{"compound": "a-InGaZnO (In:Ga:Zn = 2:3:1)", "system": "In atom (neighbours O at 2.01, 2.08 and 2.10 Å; nearest metal In at 3.16 Å; 1.67 Å from the defect) with the most spin in its sphere at an O vacancy (charge +1; the missing O was bonded to 3 In; nearest metals In at 1.7 Å, In at 2.2 Å, In at 2.3 Å, Ga at 3.1 Å and Zn at 3.4 Å)", "method": "DFT-r2SCAN", "remark": "a learned potential made the glass; this form is never the stable one in HSE06", "net s spin on the atom (in its PAW sphere) [electrons]": 0.091, "net p spin on the atom (in its PAW sphere) [electrons]": 0.072, "net d spin on the atom (in its PAW sphere) [electrons]": 0.008}
{"compound": "a-InGaZnO (In:Ga:Zn = 1:1:2)", "system": "In atom (neighbours O at 2.14, 2.14, 2.14, 2.16, 2.21 and 2.28 Å; nearest metal Zn at 3.03 Å; 5.08 Å from the defect) at an O vacancy (charge +1; the missing O was bonded to 1 In and 2 Ga; nearest metals Ga at 1.8 Å, In at 2.3 Å, Ga at 3.0 Å, Zn at 3.1 Å and Ga at 3.4 Å)", "method": "DFT-r2SCAN", "remark": "a learned potential made the glass; it may ionize in a larger cell; this form is never the stable one in HSE06", "net s spin on the atom (in its PAW sphere) [electrons]": 0.004, "net p spin on the atom (in its PAW sphere) [electrons]": 0.001, "net d spin on the atom (in its PAW sphere) [electrons]": 0.000}
{"compound": "am-InGaZnO4", "system": "Zn atom (neighbours O at 1.91, 2.10, 2.13, 2.16 and 2.18 Å; nearest metal Ga at 2.81 Å; 2.59 Å from the defect) at interstitial H (charge 0; as H on metal; nearest metals Zn at 2.0 Å, Ga at 2.3 Å, Ga at 2.5 Å, Zn at 2.6 Å and Zn at 2.7 Å)", "method": "HSE06 on r2SCAN geometries", "remark": "a learned potential made the glass; the structure isn't a minimum in HSE06; this form is never the stable one in HSE06", "net s spin on the atom (in its PAW sphere) [electrons]": -0.002, "net p spin on the atom (in its PAW sphere) [electrons]": -0.002, "net d spin on the atom (in its PAW sphere) [electrons]": 0.003}
{"compound": "amorphous In-Ga oxide (In:Ga = 1:1)", "system": "Ga atom (neighbours O at 1.82, 1.84, 1.86 and 1.89 Å; nearest metal Ga at 2.82 Å; 2.3 Å from the defect) at interstitial H (charge 0; as H on metal; nearest metals In at 1.9 Å, Ga at 2.3 Å, In at 2.5 Å, Ga at 2.9 Å and In at 3.1 Å)", "method": "DFT-r2SCAN", "remark": "a learned potential made the glass; the structure isn't a minimum in HSE06; this form is never the stable one in HSE06", "net s spin on the atom (in its PAW sphere) [electrons]": -0.003, "net p spin on the atom (in its PAW sphere) [electrons]": -0.006, "net d spin on the atom (in its PAW sphere) [electrons]": 0.000}